InGaZnO<sub>4</sub> in a low-density amorphous state at 4.75 g/cm³, O atom (bonded to 1 Ga and 2 Zn; 3.63 Å from the defect) at an O vacancy (charge +2; the missing O was bonded to 2 In and 1 Zn; nearest metals In at 2.5 Å, Zn at 2.6 Å, In at 2.7 Å, Ga at 3.3 Å and Ga at 3.6 Å) by HSE06 on r2SCAN geometries (remark: such values missed their lab check; a learned potential made the glass; the structure isn't a minimum in HSE06; includes a lasting rearrangement of the glass) -> ¹⁷O C_Q 3.72 MHz